Calculated properties

double perovskite strontium copper tellurate (start: r²SCAN) was studied in DFT (r2SCAN), where its r2SCAN mean-field band gap underlying one-shot GW equals 1.14 eV.